DFT results

ωB97M(2) with measured sublimation enthalpies run on reaction Rh(C2H4)2(acac)(g) + 3 NH3(g) → Rh(s) + 2 C2H4(g) + 3 HCN(g) + 2 CO(g) + 13/2 H2(g), acac: acetylacetonate (remark: the same calculation in ωB97M-V missed its lab check) finished: reaction enthalpy at 298 K = 7.33 eV
ωB97M-V with measured sublimation enthalpies and rev-vdW-DF2's formation energy of the solid run on reaction Ni(EtCp)2(g) + Si2H6(g) → NiSi2(s) + 2 cyclo[C(CCH2)CHCHCHCH](g) + 6 H2(g) (remark: this method missed its lab check) finished: reaction enthalpy at 298 K = 3.65 eV
ωB97M(2) with measured sublimation enthalpies run on reaction IrF6(g) + 6 AlCl3(g) + 3 H2(g) → Ir(s) + 6 AlCl2F(g) + 6 HCl(g) (remark: the same calculation in ωB97M-V missed its lab check) finished: reaction enthalpy at 298 K = -8.51 eV
CCSD(T) with measured sublimation enthalpies and rev-vdW-DF2's formation energy of the solid run on the reaction 3 Rh(CH2CHCH2)(CO)2(g) + 4 SiH4(g) → Rh3Si4(s) + 3 CH3CHCH2(g) + 6 CO(g) + 13/2 H2(g) finished: reaction enthalpy at 298 K = -6.19 eV
ωB97M-V with measured sublimation enthalpies run on the reaction Mo(C6H6)2(g) + 6 CH3CH(CH3)OH(g) → Mo(s) + 6 CH3C(CH3)O(g) + 6 C2H4(g) (remark: this method missed its lab check) finished: reaction enthalpy at 298 K = 2.98 eV
ωB97M-V with measured sublimation enthalpies and rev-vdW-DF2's formation energy of the solid run on the reaction Ti(CH3)Cl3(g) + 2 SiH3CH3(g) → TiSi2(s) + 3 CH4(g) + 3 HCl(g) (remark: this method missed its lab check) finished: reaction enthalpy at 298 K = -0.26 eV
CCSD(T) with measured sublimation enthalpies and rev-vdW-DF2's formation energy of the solid run on the reaction Pt(MeCp)(CH3)3(g) + SiH2Cl2(g) → PtSi(s) + cyclo[C(CH2)CHCHCHCH](g) + 3/2 C2H4(g) + 2 H2(g) + 2 HCl(g) finished: reaction enthalpy at 298 K = 1.08 eV
CCSD(T) with measured sublimation enthalpies and rev-vdW-DF2's formation energy of the solid run on net ALD reaction IrH(PF3)4(g) + 1/3 Si3H8(g) → IrSi(s) + 11/6 H2(g) + 4 PF3(g) finished: reaction enthalpy at 298 K = 0.88 eV